DFT results

- AgAlSe2 in P42/m: r2SCAN meta-GGA cell parameter a 6.264 Å, lattice constant c 6.120 Å, D_calc 4.050 g/cm³, average nearest-neighbor distance 2.438 Å; vs experiment: AgAlSe2 (chalcopyrite, I-42d): density = 5.07 g/cm³ (X-ray)
- PbTe in P6₃/mmc: r2SCAN meta-GGA cell parameter a 4.543 Å, lattice constant c 7.929 Å, D_calc 7.845 g/cm³, average nearest-neighbor distance 3.288 Å, shortest bond length from Pb to its first coordination sphere 3.288 Å, distance from lead to the furthest atom in its first coordination sphere 3.288 Å; vs experiment: PbTe (Fm-3m): density = 8.16 g/cm³ (300 K)
- Sn3GeSi10 in R3m: r2SCAN meta-GGA cell parameter a 4.030 Å, lattice constant c 69.31 Å, D_calc 3.627 g/cm³, average nearest-neighbor distance 2.402 Å
- VNO2F6 in Cmmm, at 1 GPa: r²SCAN+D3(BJ) cell parameter a 6.667 Å, lattice constant c 5.373 Å, D_calc 2.984 g/cm³, average nearest-neighbor distance 1.578 Å
- Fr₂Cs₃RbH₆ in Cm: r2SCAN meta-GGA cell parameter a 23.36 Å, lattice constant b 4.494 Å, lattice constant c 7.800 Å, D_calc 4.028 g/cm³, average nearest-neighbor distance 3.135 Å, conventional-cell β 109.4 deg
- alpha-cristobalite SiO2 in P41212, +1% biaxial strain in the (110) plane: HSE06 hybrid DFT cell parameter a 5.094 Å, lattice constant c 7.154 Å, D_calc 2.150 g/cm³, average nearest-neighbor distance 1.609 Å, shortest bond length from Si to its first coordination sphere 1.609 Å, distance from silicon to the furthest atom in its first coordination sphere 1.609 Å; vs experiment: unstrained SiO2 (cristobalite, P41212): density = 2.26 g/cm³ (X-ray density, phase in fly ash sintered at 1200 C, X-ray diffraction); unstrained SiO2 (α-cristobalite, P41212): a = 4.96, c = 6.94 Å
- Mg2Zn3O5 in R-3m: r2SCAN meta-GGA cell parameter a 3.005 Å, lattice constant c 36.67 Å, D_calc 5.641 g/cm³, average nearest-neighbor distance 2.113 Å
- Ga₂Al₄N₃As₃ in Pmm2: r2SCAN meta-GGA cell parameter a 3.590 Å, lattice constant b 3.614 Å, lattice constant c 14.50 Å, D_calc 4.537 g/cm³, average nearest-neighbor distance 2.119 Å
- InSe in Cm: r²SCAN+D3(BJ) cell parameter a 6.969 Å, lattice constant b 4.023 Å, lattice constant c 8.745 Å, D_calc 5.445 g/cm³, average nearest-neighbor distance 2.644 Å, average distance from Se to its 3 nearest neighbors 2.644 Å; vs experiment: InSe (phase not stated): density = 5.55 g/cm³
- GeSi₃ in P-4m2, at 6 gigapascals: DFT (PBEsol) cell parameter a 3.813 Å, lattice constant c 5.380 Å, D_calc 3.330 g/cm³, average nearest-neighbor distance 2.325 Å, shortest bond length from Si to its first coordination sphere 2.316 Å, distance from silicon to the furthest atom in its first coordination sphere 2.351 Å
- Al₃BP₃Sb in P3m1: r2SCAN meta-GGA cell parameter a 3.811 Å, lattice constant c 12.87 Å, D_calc 3.143 g/cm³, average nearest-neighbor distance 2.323 Å
- MgZnO₂ in Pmmn: r2SCAN meta-GGA cell parameter a 3.003 Å, lattice constant b 4.232 Å, lattice constant c 5.988 Å, D_calc 5.310 g/cm³, average nearest-neighbor distance 2.100 Å, shortest bond length from Mg to its first coordination sphere 2.095 Å
- MgO: r2SCAN meta-GGA cell parameter a 4.204 Å, D_calc 3.602 g/cm³, average nearest-neighbor distance 2.102 Å, shortest interatomic distance involving Mg 2.102 Å; vs experiment: a = 4.213 Å (bulk), density = 3.6 g/cm³ (periclase, cubic)
- hexagonal Na₃Sb in P6₃/mmc: HSE06 hybrid DFT cell parameter a 5.320 Å, lattice constant c 9.463 Å, D_calc 2.731 g/cm³, average nearest-neighbor distance 3.113 Å, shortest bond length from Sb to its first coordination sphere 3.071 Å, distance from antimony to the furthest atom in its first coordination sphere 3.453 Å; vs experiment: a = 5.366, c = 9.515 Å (hexagonal), density = 2.68 g/cm³ (hexagonal, calculated from X-ray cell)
- Nb₄AsP₃ in C2, biaxially strained by -1.5% in the (001) plane: r2SCAN meta-GGA cell parameter a 4.695 Å, lattice constant b 11.35 Å, lattice constant c 4.798 Å, D_calc 7.006 g/cm³, average nearest-neighbor distance 2.516 Å, shortest bond length from P to its first coordination sphere 2.504 Å
- PbCdSnS₃ in P3m1, biaxially strained by -0.75% in the (0001) plane: HSE06 hybrid DFT cell parameter a 4.041 Å, lattice constant c 10.00 Å, D_calc 6.274 g/cm³, average nearest-neighbor distance 2.832 Å, shortest bond length from S to its first coordination sphere 2.745 Å, distance from sulfur to the furthest atom in its first coordination sphere 2.974 Å
- Sc₃C₂ in P-3m1: r2SCAN meta-GGA cell parameter a 3.366 Å, lattice constant c 8.485 Å, D_calc 3.169 g/cm³, average nearest-neighbor distance 2.242 Å, shortest bond length from Sc to its first coordination sphere 2.196 Å, distance from scandium to the furthest atom in its first coordination sphere 2.427 Å
- Ti₃MoIr₂ in Cmmm: r2SCAN meta-GGA cell parameter a 4.399 Å, lattice constant b 13.15 Å, lattice constant c 3.104 Å, D_calc 11.54 g/cm³, average nearest-neighbor distance 2.670 Å
- Ta2NbV2N5 in P3m1: r2SCAN meta-GGA cell parameter a 2.874 Å, lattice constant c 13.91 Å, D_calc 10.45 g/cm³, average nearest-neighbor distance 2.146 Å
- K4InBr5 in I4/m: r2SCAN meta-GGA cell parameter a 10.47 Å, lattice constant c 6.607 Å, D_calc 3.078 g/cm³, average nearest-neighbor distance 3.296 Å, average distance from Br to its 6 nearest neighbors 3.308 Å
- SrMg₃SnN₄ in Cm, biaxially strained by +1.5% in the (001) plane: HSE06 hybrid DFT cell parameter a 12.25 Å, lattice constant b 3.495 Å, lattice constant c 8.538 Å, D_calc 4.337 g/cm³, average nearest-neighbor distance 2.127 Å, shortest bond length from Sr to its first coordination sphere 2.741 Å
- In7As2Sb5 in R3m, -0.75% uniaxial strain along [11-20]: DFT (PBEsol) cell parameter a 4.531 Å, lattice constant c 77.62 Å, D_calc 5.671 g/cm³, average nearest-neighbor distance 2.737 Å, shortest bond length from Sb to its first coordination sphere 2.792 Å, distance from antimony to the furthest atom in its first coordination sphere 2.834 Å
- VGaF₆ in R-3, biaxially strained by +0.75% in the (0001) plane: HSE06 hybrid DFT cell parameter a 5.216 Å, lattice constant c 13.19 Å, D_calc 3.761 g/cm³, average nearest-neighbor distance 1.898 Å, shortest bond length from F to its first coordination sphere 1.892 Å, distance from fluorine to the furthest atom in its first coordination sphere 1.939 Å
- GaBAs₂ in P-4m2, at 12 gigapascals: r2SCAN meta-GGA cell parameter a 3.535 Å, lattice constant c 5.210 Å, D_calc 5.875 g/cm³, average nearest-neighbor distance 2.144 Å, shortest bond length from B to its first coordination sphere 2.086 Å, distance from boron to the furthest atom in its first coordination sphere 2.086 Å